DFT results

Task: estimate the r²SCAN+rVV10 result for wurtzite Al0.75Sc0.25N containing 2.08 at.% lutetium relative to total cations (stress-free, one quasi-random Al35Sc12LuN48 cell).
Answer: c-axis longitudinal acoustic velocity with piezoelectric stiffening 9.05 km s⁻¹

Q: What does r²SCAN+rVV10 give for wurtzite AlN with 33.3% Mg and 16.7% Ta on the cation sublattice (stress-free, one quasi-random Al24Mg16Ta8N48 cell)?
A: The c-axis longitudinal acoustic velocity with piezoelectric stiffening is 6.87 km s⁻¹.

Q: What does DFT (PBEsol) give for wurtzite GaN with 25% Zn and 25% Si on the cation sublattice (stress-free, one quasi-random Ga24Zn12Si12N48 cell) (remark: not checked against measurements)?
A: The c-axis longitudinal acoustic velocity with piezoelectric stiffening is 8.37 km s⁻¹.

Q: What does DFT (PBEsol) give for wurtzite ZnO with Mg on 50% of the cation sites ((0001) film at -1% biaxial strain, one quasi-random Zn24Mg24O48 cell) (remark: not checked against measurements)?
A: The c-axis longitudinal acoustic velocity with piezoelectric stiffening is 7.16 km s⁻¹.

Q: What does DFT-LDA give for wurtzite GaN with Zn on 12.5% of the cation sites and Hf on 12.5% of the cation sites (stress-free, one quasi-random Ga36Zn6Hf6N48 cell) (remark: not checked against measurements)?
A: The c-axis longitudinal acoustic velocity with piezoelectric stiffening is 6.72 km s⁻¹.

Task: estimate the r²SCAN+rVV10 result for wurtzite Al0.67Sc0.33N containing 8.33 at.% yttrium relative to total cations ((0001) film at +1% biaxial strain, one quasi-random Al28Sc16Y4N48 cell) (remark: not checked against measurements).
Answer: c-axis longitudinal acoustic velocity with piezoelectric stiffening 8.20 km s⁻¹

Q: What does DFT-LDA give for wurtzite GaN containing 50 at.% yttrium relative to total cations (stress-free, one quasi-random Ga24Y24N48 cell) (remark: not checked against measurements)?
A: The c-axis longitudinal acoustic velocity with piezoelectric stiffening is 6.11 km s⁻¹.

Q: What does r²SCAN+rVV10 give for wurtzite GaN containing 25 at.% gadolinium relative to total cations (stress-free, one quasi-random Ga36Gd12N48 cell) (remark: not checked against measurements)?
A: The c-axis longitudinal acoustic velocity with piezoelectric stiffening is 6.32 km s⁻¹.